First-principles data

compound & space group & system & theory & remark & result & observed \\
\hline
bare buckled-dimer Ge(100), p(2×2) cell, following sulfur adsorption to 0.8 × 10¹⁴ cm⁻² & - & reaction 1/2 S2(g) → S(surface), 1.28 nm² cell & RPBE//r2SCAN+rVV10 & r2SCAN+rVV10 missed its lab check on metals & average reaction energy from zero to this coverage -1.09 eV & - \\
amorphous InZnO_x (In/Zn = 2/1) & - & O atom (bonded to 2 In and 2 Zn; 3.91 Å from the defect) at an O vacancy (charge 0; the missing O was bonded to 3 In; nearest metals In at 1.9 Å, In at 2.0 Å, In at 2.5 Å, Zn at 3.0 Å and Zn at 3.1 Å) & r²SCAN & such values missed their lab check; a learned potential made the glass; the sign means little, as η is near 1 & ¹⁷O quadrupole coupling constant (C_Q) 1.87 MHz; quadrupolar asymmetry 0.94 & - \\
reactant complex (RC) for the insertion reaction NiCl$_2$ + SiCl$_2$ → Ni(SiCl$_3$)Cl in the gas phase & - & triplet & PBE0-D3(BJ)//ωB97X-D3(BJ) & not checked against measurements & ΔH(298 K) relative to separated reactants -125.6 kJ/mol & - \\
4H-SiC(000$\bar{1}$) with a monolayer of H (one on each outermost C atom) & - & etch step F2(g) → F (on a further H) + F (on the site's neighbour Si), with the surface's C-Si and C-H parted, which frees HF (the first reaction of F2 near the C-Si back bond of (*Si)3CH), 0.98 nm² cell & HSE06-D3(BJ)//r2SCAN+rVV10 & not checked against measurements; on the hexagonally stacked one of this polytype's two terraces; the path was followed in a higher electronic state & reaction energy from separated reactants to product -2.85 eV & - \\
hydroxylated α-cristobalite SiO$_2$(101) (single silanols, 4.9 OH/nm²) & - & reaction Al-O-H* + GaMe3 → Al-O-GaMe2* + CH4 (next cycle's ligand exchange; following O-H* + AlMe3 → O-AlMe2* + CH4 and then O-AlMe2* + H2O → O-AlMe(OH)* + CH4 and then O-AlMe(OH)* + H2O → O-Al(OH)2* + CH4; the grafted Al is bonded to one O and one OH of the surface), 1.63 nm² cell & rev-vdW-DF2//r2SCAN+rVV10 & not checked against measurements; the reference surface relaxed to a lower form; the starting fragment isn't quite the equation's & initial-state adsorption energy ΔE$_{ads}$ (negative if energetically favourable) -0.92 eV; reaction energy with reactants and products at infinite separation -1.87 eV; E(adsorbed products before desorption) − E(separated reactants) -2.07 eV; desorption energy of the gas-phase product 0.20 eV & - \\
(20$\bar{2}$3) cobalt surface & #194 & unreconstructed, terrace ending in a close pair of planes, vicinal to (10-11), lowest-energy edge termination in PBEsol, whose least coordinated atom is Co with 7 neighbours & RPBE on rescaled PBEsol geometries & not checked against measurements & surface energy 2.2 J m⁻² & Co (phase not stated): mean surface energy = 1.95 J/m² (at melting point) \\
amorphous InGaO_x (In/Ga = 1/5) & - & Ga atom (bonded to 4 O; 3.67 Å from the defect) at an O vacancy holding two H (charge 0; as two H on metals; the missing O was bonded to 3 Ga; nearest metals Ga at 1.9 Å, Ga at 1.9 Å, Ga at 2.1 Å, Ga at 3.1 Å and Ga at 3.6 Å) & r²SCAN & such values missed their lab check; a learned potential made the glass & nuclear quadrupole coupling constant C_Q of ⁷¹Ga 11.3 MHz; quadrupolar asymmetry 0.05 & - \\
gaseous VCl3(NEt2) & - & name: trichloro(diethylamido)vanadium & ωB97M-V//ωB97X-D3(BJ) & - & anion relaxation energy (E$_{relaxed}$ − E$_{neutral}$ geometry) -0.52 eV & - \\